DFT results

r2SCAN+rVV10 gives KLiCeBr6 (P-31c) an energy above the hull (EAH) of 21 meV per atom, an energy of cohesion of 3.56 eV/atom and a theoretical density of 3.65 g/cm3.